DFT results

Task: estimate the B1WC result for Cd5SSe3Te in R3m, no. 160.
Answer: calculated electronic band gap 0.77 eV

Task: estimate the r²SCAN result for SnPb2S2Te in P-3m1, no. 164 (pressure: 6 GPa).
Answer: volume change -9.118 %